Simulation summary

RaAs2O6(10-11) slab (space group P-31m), 3.5 Å thick by BEEF-vdW => electron affinity χ 3.3 eV
AlBNP(11-20) slab (space group P3m1), 9.5 Å thick by r²SCAN => electron affinity χ 3.2 eV
lead sulphide(010) slab (space group P21/m), 6.0 Å thick by HSE => electron affinity χ 3.9 eV; vs measured: PbS (Fm-3m): electron affinity = 4.6 eV (300 K)
silver zinc phosphate(100) slab (space group I-4), 12.8 Å thick by r²SCAN+rVV10 => electron affinity χ 4.8 eV
lithium sulphide(11-20) slab (space group P63/mmc), 5.8 Å thick by LAK => electron affinity χ 2.0 eV
FeSeS(001) slab (space group P213), 13.8 Å thick by GGA-PBEsol => electron affinity χ 4.7 eV
Ga2PSb (space group I-42d), (110) surface, 4.1 Å film by PBEsol+D3(BJ) => electron affinity χ 3.6 eV
CoC4N2H8O4 (space group C2/m), sheet, 2 layers by r²SCAN+D3(BJ) => electron affinity χ 3.5 eV
NbRb2O3F, (100) thin film, ~10 Å thick, outermost Rb replaced by K by r²SCAN => electron affinity χ 3.2 eV
Cu2AgPSe4(100) slab (space group I-42m), 14.3 Å thick by GGA-PBEsol => electron affinity χ 4.5 eV
In3GaPAs3 (space group P3m1), (11-20) surface, 4.2 Å film by PBEsol+D3(BJ) => electron affinity χ 3.5 eV
Zn2SrCs2S4(110) slab (space group C2/m), 11.8 Å thick by WC => electron affinity χ 2.0 eV
BaMg2As2 (space group I4/mmm), (100) surface, 17.2 Å film by LAK => electron affinity χ 3.3 eV
InGaAsSb (space group P2221), (110) surface, 17.3 Å film by optPBE-vdW => electron affinity χ 4.4 eV
TlHBr2, (100) film, about 7 Å thick (on the ordered crystal's own axes) by BEEF-vdW => electron affinity χ 3.4 eV
Pb2HgBr4(110) slab (space group C2/m), 12.7 Å thick by GGA-PBEsol => electron affinity χ 4.0 eV